YCu4Zn2 (I4/mmm), (100) surface, 12.7 Å film / PET-OMAD-S (machine-learned potential) / surface energy: 1.60 J m⁻²
(101̄1) Ag₄In surface (R3̄m), film 10.3 angstroms in thickness / r²SCAN+D3(BJ) (remark: doubtful: it includes the strain energy of another functional's geometry) / surface energy: 0.96 J m⁻²